Simulation summary

A Mg substitutional on Ag in W4Ag (I4/m) (1 in 5) was studied in r2SCAN, where its DOS near EF (about ±0.4 eV) equals 0.740 states/eV per atom.
Ga2Mg5Bi (I4/mmm) was studied in PET-MAD-S 1.6 (machine-learned potential), where its formation energy per atom equals -0.1 eV atom⁻¹.
Pt2Sn3 (P63/mmc) was studied in vdW-DF-cx, where its DOS near EF (about ±0.4 eV) equals 0.347 states/eV per atom.
A neutral Zn interstitial in Sr2AgZn4Ga3 (P-4m2) (30-atom cell) was studied in GAM, where its DOS near EF (about ±0.4 eV) equals 0.425 states/eV per atom.
Within HSE06, neutral Hf on the Fe site (site 2 of 3) in Hf6Fe5Ni (Immm) (24-atom cell, from the pure elements) (remark: doubtful: it includes the strain energy of another functional's geometry) is found to have an energy of formation of 3.4 eV.
CaTiIr2Ge (I-4m2) was studied in r2SCAN, where its formation energy per atom equals -0.8 eV atom⁻¹.
Within HSE12, Pt5NiP (P4/mmm) (remark: not the ground state; doubtful) is found to have a DOS near EF (about ±0.4 eV) of 0.496 states/eV per atom.
Within LDA, Br substituting for Te (3-fold site) in Sn2Te3 (R-3m) (1 in 21) is found to have a DOS near EF (about ±0.4 eV) of 0.500 states/eV per atom.